{"compound": "CH₃CH(CH₂)NC(CH₂)N* → CH₃C(CH₂)NC(CH₂)N* + H* on Ni/Si-terminated NiSi(111)", "method": "RPBE//rev-vdW-DF2", "remark": "not checked against measurements", "reaction energy relative to isolated adsorbed species, without coadsorbate interactions [eV]": 0.20}
{"compound": "SiO₂ (amorphous, 4.1 surface F per nm²)", "system": "reaction aniline → NHPh* + H* (by N-H scission, opening one of the surface's Si-O bonds), supercell area of 1.45 nm²", "method": "r2SCAN+rVV10", "remark": "not checked against measurements; one patch of a glass that a learned potential made; the slab has a lower form", "final-state energy with products adsorbed, relative to reactants at infinite separation [eV]": -0.24}
{"compound": "the reaction BHCl* → BH* + Cl* on Ru(0001)", "method": "r2SCAN+rVV10//rev-vdW-DF2", "remark": "not checked against measurements", "reaction energy relative to isolated adsorbed species, without coadsorbate interactions [eV]": -0.54}
{"compound": "bond scission of adsorbed RhCl(PF₃)₂ that gives Rh(PF₃)₂* and Cl* on rhodium (211)", "method": "r2SCAN+rVV10//rev-vdW-DF2", "remark": "this method puts whole depositions too far uphill; a bond is so stretched that an adsorbate may be little more than its pieces; the slab's lower magnetic state isn't used", "reaction energy relative to isolated adsorbed species, without coadsorbate interactions [eV]": -0.58}
{"compound": "elementary step NbI₂(ads) + H(ads) → NbI(ads) + HI(ads) on the Si-terminated (101̄2) surface of NbSi₂", "method": "optB88-vdW//rev-vdW-DF2", "remark": "this method puts whole depositions too far uphill; the surface itself rearranges", "reaction energy relative to isolated adsorbed species, without coadsorbate interactions [eV]": 1.88}
{"compound": "bare θ-TaN(0001), ending in Ta", "system": "etch step HCl(g) → Cl (on 3 Ta) + H (on 3 Ta) (HCl breaking its H-Cl bond), 0.89 nm² cell", "method": "RPBE//r2SCAN+rVV10", "remark": "not checked against measurements; its electronic state is in doubt; the surface is metastable, as it has a lower form", "E(product) − E(separated reactants) [eV]": -3.17}
{"compound": "formation of Al(CH₃CH(CH₂)CH₃)2Cl* and NiCl* from Al(CH₃CH(CH₂)CH₃)2* and NiCl₂* on the Al/Ni termination of NiAl(110)", "method": "RPBE//rev-vdW-DF2", "remark": "this method puts whole depositions too far uphill", "reaction energy relative to isolated adsorbed species, without coadsorbate interactions [eV]": 0.07}
{"compound": "surface reaction CH₂CO* + O* ⟶ CHCO* + OH* on the Co(0001) slab", "method": "optB88-vdW//rev-vdW-DF2", "remark": "not checked against measurements", "reaction energy relative to isolated adsorbed species, without coadsorbate interactions [eV]": -0.15}
{"compound": "SiH₃OC(CH₃)(CHC(CH₃)(O))(ads) → SiH₂OC(CH₃)(CHC(CH₃)(O))(ads) + H(ads) on Ir(111)", "method": "rev-vdW-DF2", "remark": "not checked against measurements; a lower, chelated state may have been missed; a pose with a barely broken bond is lower", "reaction energy relative to isolated adsorbed species, without coadsorbate interactions [eV]": -1.75}
{"compound": "clean Si(001)-2×1", "system": "reaction SbH3(g) → SbH2* + H* (dissociative adsorption) at facing atoms of two dimer rows (bare Si and bare Si), 2.36 nm² cell", "method": "RPBE//r2SCAN+rVV10", "remark": "not checked against measurements; a state with two lone dangling bonds may have a lower, spin-polarized form", "energy of reaction from isolated reactants to product [eV]": -1.60}
{"compound": "cyclo[C(CH₂CH₃)(SiI₂)CHCHCHCH]* to cyclo[C(CH₂CH₃)(SiI)CHCHCHCH]* + I* over Ru/Si-terminated CsCl-type RuSi(110)", "method": "optB88-vdW//rev-vdW-DF2", "remark": "not checked against measurements", "reaction energy relative to isolated adsorbed species, without coadsorbate interactions [eV]": -0.11}
{"compound": "β-Si3N4(0001) with 6.0 Si-H and 6.0 NH per nm²", "system": "reaction N-H* + HfCl4 → N-HfCl3* + HCl, 1.50 nm² cell", "method": "rev-vdW-DF2//r2SCAN+rVV10", "remark": "not checked against measurements", "energy of the separated products relative to the separated reactants [eV]": 0.33}
{"compound": "silicon-rich amorphous SiN:H network in which H makes up 13% of the atoms (Si₅₂N₅₆H₁₆ cell)", "system": "reaction Si-Si + HF → Si-F + H-Si of one molecule with one Si-Si bond, at one 2.44 Å bond picked for a low product, with the attacked Si bonded to 3 N and 1 Si, and the leaving Si to 3 N and 1 Si at angles of 90°, 114° and 119° to the bond", "method": "r2SCAN+rVV10", "remark": "this method missed its lab check on reaction energies; the glass is a bond-switching model", "reaction energy ΔE referenced to the isolated molecule and the bare glass, negative if favorable [eV]": -1.79}
{"compound": "bare TiSi₂ (C54) (001)", "system": "reaction [C4H9S]* + MoCl5 → Cl* + [C4H9S]MoCl4 at a full inhibitor layer of butanethiol (bound by BuSH → C4H9S* + H*; 5.1 per nm²), supercell area of 1.57 nm²", "method": "rev-vdW-DF2//r2SCAN+rVV10", "remark": "not checked against measurements; other bonds change too; the slab has a lower form", "final-state energy with products adsorbed, relative to reactants at infinite separation [eV]": -1.47, "energy of the separated products relative to the separated reactants [eV]": -0.05}
{"compound": "bilayer-stepped 4H-SiC(0001), otherwise H-saturated", "system": "reaction SiH2(g) → SiH2* (addition to dangling bonds; one Si atom bonds to the bare site) at a bare C atom at a step's edge, next to an H-covered C atom, in-plane cell area 2.62 nm²", "method": "HSE06-D3(BJ)//r2SCAN+rVV10", "remark": "not checked against measurements; a structure isn't fully relaxed", "energy of the product relative to the separated reactants [eV]": -3.37}
{"compound": "bare tungsten(110)", "system": "reaction MeSO3H → CH3O3S* + H* (by C-H scission; MeSO3H = methanesulfonic acid), supercell area of 1.13 nm²", "method": "rev-vdW-DF2//r2SCAN+rVV10", "remark": "not checked against measurements", "ΔEr for forming the adsorbed products from the non-interacting reactants, with the surface annealed [eV]": -1.85}
{"compound": "B2* ⟶ 2 B* on Al₃Ta(110) with Al termination", "method": "rev-vdW-DF2", "remark": "not checked against measurements", "reaction energy relative to isolated adsorbed species, without coadsorbate interactions [eV]": 1.67}
{"compound": "the reaction AlH(CH3)2Cl* → AlH(CH3)2* + Cl* on Al/Rh-terminated RhAl(110)", "method": "RPBE//rev-vdW-DF2", "remark": "this method puts whole depositions too far uphill; a bond is so stretched that an adsorbate may be little more than its pieces", "reaction energy relative to isolated adsorbed species, without coadsorbate interactions [eV]": -0.02}
{"compound": "amorphous SiBCN containing 8 atomic percent hydrogen (modeled as Si₂₈B₂₄N₅₄C₈H₁₀)", "system": "reaction Si-C + HF → Si-F + H-C of one molecule with one Si-C bond, lowest value found among bonds of this type", "method": "r2SCAN+rVV10", "remark": "this method missed its lab check on reaction energies; the glass is a bond-switching model; this glass's gap and easiest reactions may be those of defects; the attacked bond doesn't fully break", "reaction energy ΔE referenced to the isolated molecule and the bare glass, negative if favorable [eV]": -3.54}
{"compound": "reaction SiN(C(CH3)(NCH3))(CH3)* → Me-amd* + Si* on Sc/Si-terminated ScSi(010) (axes c < a < b)", "system": "Me-amd: N,N'-dimethylacetamidinate", "method": "optB88-vdW//rev-vdW-DF2", "remark": "not checked against measurements; the program warned about an electronic state", "reaction energy relative to isolated adsorbed species, without coadsorbate interactions [eV]": -1.13}
{"compound": "the reaction cyclo[C(CCH2)CHCH(O)CHCHCH]* → cyclo[C(CCH)CHCH(O)CHCHCH]* + H* on Mo(111)", "method": "r2SCAN+rVV10//rev-vdW-DF2", "remark": "not checked against measurements", "reaction energy relative to isolated adsorbed species, without coadsorbate interactions [eV]": -0.40}
{"compound": "reaction chain-C6* → CCCCC* + C* on Al-terminated γ-TiAl(110)", "system": "chain-C6: a chain of bare carbon atoms", "method": "r2SCAN+rVV10//rev-vdW-DF2", "remark": "not checked against measurements; the slab's lower magnetic state isn't used", "reaction energy relative to isolated adsorbed species, without coadsorbate interactions [eV]": -0.38}
{"compound": "surface reaction SiH₄* → SiH₃* + H* on the Ni-terminated δ-Ni₂Si(100) surface (axes b < a < c)", "method": "r2SCAN+rVV10//rev-vdW-DF2", "remark": "not checked against measurements", "reaction energy relative to isolated adsorbed species, without coadsorbate interactions [eV]": -0.53}
{"compound": "SiHCH₃* → SiCH₃* + H* on the Si-terminated tetragonal WSi₂(112) surface", "method": "RPBE//rev-vdW-DF2", "remark": "not checked against measurements", "reaction energy relative to isolated adsorbed species, without coadsorbate interactions [eV]": -0.31}
{"compound": "hydroxylated h-La₂O₃(0001) with 10.0 OH/nm²", "system": "reaction OH* + MeSO3H → O3SMe* + H2O (surface group's replacement), surface supercell of 1.20 nm²", "method": "r2SCAN+rVV10", "remark": "not checked against measurements", "reaction energy at the most stable site found, from separated reactants to separated products [eV]": -1.76}
{"compound": "amorphous HfO2 with 6.7 OH per nm², carrying the product of Ru(dmbd)(CO)3 → Ru(dmbd)(CO)2* + CO", "system": "reaction Ru(dmbd)(CO)2* + H2 → Ru(dmbd)(CO)(H2)* + CO, 1.19 nm² cell", "method": "rev-vdW-DF2//r2SCAN+rVV10", "remark": "not checked against measurements; one patch of a glass that a learned potential made; the precursor's own reaction is doubtful", "final-state energy with products adsorbed, relative to reactants at infinite separation [eV]": 1.17, "energy of the separated products relative to the separated reactants [eV]": 1.37, "by-product desorption energy [eV]": 0.19}
{"compound": "porous organosilicate glass (SiCOH) with two methyl groups to three Si (modelled as Si27C18O45H54)", "system": "reaction Si-O + NH3 → Si-NH2 + H-O of one molecule with one Si-O bond, at one 1.62 Å bond picked as typical, with the attacked Si bonded to 3 O and 1 C, and the leaving O to 2 Si at an angle of 141° to the bond", "method": "PBE0-D3(BJ) on r2SCAN+rVV10 geometries", "remark": "the same calculation in r2SCAN+rVV10 missed its lab check on reaction energies; the glass is a bond-switching model", "reaction energy ΔE referenced to the isolated molecule and the bare glass, negative if favorable [eV]": 0.60}
{"compound": "mono-Cl-terminated Ge(100)-(2×1) (one Cl bonded to each dimer atom)", "system": "etch step (*Ge)2(*GeCl)GeCl + H(g) → (*Ge)2GeHCl + *GeCl• (H• breaking the Ge-Ge dimer bond), cell area 1.28 nm²", "method": "HSE06-D3(BJ)//r2SCAN+rVV10", "remark": "not checked against measurements", "E(product) − E(separated reactants) [eV]": -1.36}
{"compound": "disordered RuO2 layer on Ru(0001), with 3.8 OH per nm² (a model of ruthenium's native oxide)", "system": "reaction BuPO3H2 → O2P(OH)Bu* + H* (by O-H scission; BuPO3H2 = butylphosphonic acid), 1.57 nm² cell", "method": "optB88-vdW//r2SCAN+rVV10", "remark": "not checked against measurements; its electronic state is in doubt; one patch of a glass that a learned potential made", "final-state energy with products adsorbed, relative to reactants at infinite separation [eV]": -1.86}
{"compound": "Cu₂O(100) with a bridging OH density of 5.6 nm⁻², as a model of the native oxide on Cu", "system": "reaction C6H11* + H2 → C6H12 + H* at a full inhibitor layer of 3-hexyne (bound by hexyne + H* → C6H11*; 2.8 per nm²), supercell area of 1.43 nm²", "method": "r2SCAN+rVV10", "remark": "this method missed its lab check on layers' densities and losses", "energy of the separated products relative to the separated reactants [eV]": -0.18}
{"compound": "the reaction Ni(Cp)* + O* → Ni(cyclo[CCHCHCHCH])* + OH* on Ni(111)", "method": "RPBE//rev-vdW-DF2", "remark": "this method puts whole depositions too far uphill", "reaction energy relative to isolated adsorbed species, without coadsorbate interactions [eV]": 1.00}
{"compound": "H-terminated Si₀.₅Ge₀.₅(100)-(2×1) with one H per dimer atom", "system": "etch step (*Si)GeH3 + *Si-H → *Si + *Si + GeH4(g) (GeH4 leaving, with a neighbour's H; once the site has reacted with 2 H2), at the Ge atom initially coordinated to three H at 1.53, 1.53 and 1.54 Å and one Si at 2.39 Å, breaking the 2.39 Å bond, 1.22 nm² supercell", "method": "rev-vdW-DF2//r2SCAN+rVV10", "remark": "r2SCAN+rVV10 missed its lab check on desorption; may include the relief of strain in an etched pit; one random arrangement of the alloy", "ΔE_rxn (to separated products) [eV]": 1.63, "desorption energy of the gas-phase product [eV]": 0.28}